Calculated properties

EAM (force field) gives Ni3Co (No. 194) an elastic stiffness coefficient c44 of 57.12 GPa, a ν (Hill average) of 0.310, a vL (polycrystal) of 5.443 km/s, an isotropic aggregate VS of 2.856 km/s and a Debye temperature from elastic constants of 427.5 K.
DFT-PBEsol gives HfSnGe2O8 (No. 44) a formation enthalpy of -2.12 eV per atom.
PET-OMAD-S (machine-learned potential) predicts that CdHg5S3Se3 (No. 8) has a formation enthalpy of -0.25 eV per atom.
hybrid DFT (HSE06) predicts that a platinum-for-magnesium substitution (Pt_Mg) in chalcopyrite magnesium germanium phosphide (1 in 8) (remark: doubtful: it includes the strain energy of another functional's geometry) has a substitutional energy of 1.06 eV.
DFT (r2SCAN) gives a phosphorus-for-oxygen substitution (P_O) (next to 1 Cu and 2 W) in CuGaW2O8 (No. 15) (1 in 32) a substitutional energy of 5.58 eV.
PBEsol+DMFT gives RhPdZnAl (No. 99) a calculated Eg of 0.00 eV.
vdW-DF-cx gives CaPdBi(110) (No. 216) (11.8 Å film) an E_vac − EF of 3.74 eV.
DFT (r2SCAN) gives NbCo(010) (No. 62) (4.0 Å film) a surface energy σ of 2.54 J m-2.